Calculated properties

PtAu₂ in I4/mmm by r2SCAN → average DOS within approximately ±0.4 eV of the Fermi level 0.432 states/eV per atom
CoPSe in P21/c, (100) surface, 11.1 Å film by PET-OMat-S (machine-learned potential) → surface energy γ 0.5 J/m^2
RbK₂TlCl₄ in P2/m, substitutional bromine on the chlorine site (BrCl) (next to 3 K, 1 Rb and 2 Tl), 1 of 16 replaced by HSE06 → length of lattice vector a 7.930 angstrom, length of lattice vector b 4.580 angstrom, length of lattice vector c 7.961 angstrom, ⟨d_NN⟩ (dopant site, 6-fold coordination) 3.311 angstrom, atomic volume change ΔΩ/Ω_0 0.906 %
LuCu₂O₄ in I4₁/a, neutral copper vacancy defect (VCu), relative to the pure elements, supercell of 28 atoms by r²SCAN+rVV10 (remark: doubtful: it includes the strain energy of another functional's geometry) → defect formation energy 3.0 eV
Ta₂S in P4/nmm by mBEEF → average DOS within approximately ±0.4 eV of the Fermi level 0.474 states/eV per atom
Si₈CGe₇ in Pm by HISS → average DOS within approximately ±0.4 eV of the Fermi level 0.022 states/eV per atom
Pt₂AgTe₃ (0001) in P3̄m1, 15.5 Å thick layer by MS-PBEl → WF 4.5 eV
V₂W₂CN₃ in Fmm2 by PBEsol → average DOS within approximately ±0.4 eV of the Fermi level 0.299 states/eV per atom